Within ωB97M-V//ωB97X-D3(BJ), gaseous WOBr2⁻ (doublet, anion of: dibromooxotungsten) is found to have an electronic energy of the quartet relative to the doublet of 0.45 eV. gaseous Ru(MeCp)H⁻ (doublet, anion of: hydrido(methylcyclopentadienyl)ruthenium) was studied in ωB97M-V//ωB97X-D3(BJ) (remark: a ground state's spin is unsure), where its electronic energy of the quartet relative to the doublet equals 0.10 eV.